First-principles data

Na3BiSe4 (Cmmm) by r²SCAN (remark: doubtful: it relaxed to a cell whose proportions differ from the given one's by over 8%) => formation energy per atom -0.74 eV atom⁻¹
CaCu2As2 (P-3m1) by MS-B86bl => formation energy per atom -0.41 eV atom⁻¹
Ti4V2CN5 (P3m1) by PET-OMAD-S (machine-learned potential) => formation energy per atom -1.48 eV atom⁻¹
TlGaF6 (R-3) by r²SCAN => formation energy per atom -2.44 eV atom⁻¹
Y2CuAu (Fm-3m) by WC (remark: doubtful: it includes the strain energy of another functional's geometry) => formation energy per atom -0.55 eV atom⁻¹
Cs2RbKCl2F2 (P2/m) by r²SCAN+D3(BJ) => formation energy per atom -2.49 eV atom⁻¹
CuSn (P21/m) by BEEF-vdW => formation energy per atom 0.04 eV atom⁻¹
Ru2SiGe3 (P3m1) by TPSS => formation energy per atom 0.14 eV atom⁻¹
RbKS (P4/nmm) by SevenNet-0+D3(BJ) (machine-learned potential) => formation energy per atom -1.15 eV atom⁻¹
CoIrNi4Cu2 (I4/mmm) by r²SCAN => formation energy per atom 0.01 eV atom⁻¹
La7Al (Fm-3m) by HSE (remark: doubtful: it includes the strain energy of another functional's geometry) => formation energy per atom -0.03 eV atom⁻¹
AlAsO4 (Cmcm) by LDA (remark: doubtful: it includes the strain energy of another functional's geometry) => formation energy per atom -2.31 eV atom⁻¹; vs experiment: AlAsO4 (P3121): formation enthalpy = -1431.1 kJ/mol (298.15 K)
KNaZnS2 (C2/c) by SevenNet-0 (machine-learned potential) => formation energy per atom -1.03 eV atom⁻¹
Rh3Ag2Sb (P-3m1) by RPA@r²SCAN => formation energy per atom -0.06 eV atom⁻¹
In3Al3P5Bi (P3m1) by optB86b-vdW (remark: doubtful: it includes the strain energy of another functional's geometry) => formation energy per atom -0.26 eV atom⁻¹
Hg3ZnSTe3 (R3m) by WC (remark: doubtful: it includes the strain energy of another functional's geometry) => formation energy per atom -0.18 eV atom⁻¹
KZrO3 (C2/m) by HSE (remark: doubtful: two programs disagree under PBEsol) => formation energy per atom -2.58 eV atom⁻¹
SnSi4 (C2/m) by HSE => formation energy per atom 0.09 eV atom⁻¹
Cu2Zn4AlSi (P-6m2) by GGA-PBEsol => formation energy per atom 0.04 eV atom⁻¹
SrPbSe2 (P4/mmm) by LAK => formation energy per atom -1.52 eV atom⁻¹
P2Te5 (Fdd2) by r²SCAN (remark: doubtful: it relaxed to a cell whose proportions differ from the given one's by over 8%) => formation energy per atom 0.15 eV atom⁻¹
TaNbPt8 (P4/m) by MS0 => formation energy per atom -0.59 eV atom⁻¹
Zr2TaSi2 (P4/mbm) by r²SCAN+SOC (remark: doubtful: it includes the strain energy of another functional's geometry) => formation energy per atom -0.88 eV atom⁻¹
TiMoSi4 (P4/mmm) by LDA => formation energy per atom -0.55 eV atom⁻¹
NiCu2Zn (Fm-3m) by GGA-PBEsol => formation energy per atom -0.06 eV atom⁻¹
Na3NbSe4 (I-43m) by r²SCAN-L => formation energy per atom -1.11 eV atom⁻¹
Hf2SiGeO8 (I-4m2) by GGA-PBEsol => formation energy per atom -2.94 eV atom⁻¹
Cs2B2ZrO6 (R-3m) by GGA-PBEsol (remark: doubtful: it relaxed to a cell whose proportions differ from the given one's by over 8%) => formation energy per atom -2.67 eV atom⁻¹
RbFeSe2 (C2/c) by GAM => formation energy per atom -0.60 eV atom⁻¹
Hf4N (Cmmm) by LDA (remark: doubtful: it includes the strain energy of another functional's geometry) => formation energy per atom -0.87 eV atom⁻¹
Ca2BiNbO6 (C2/m) by MACE-MPA-0 (machine-learned potential) => formation energy per atom -2.57 eV atom⁻¹
La2AgCd3 (P-6m2) by GGA-PBEsol => formation energy per atom -0.35 eV atom⁻¹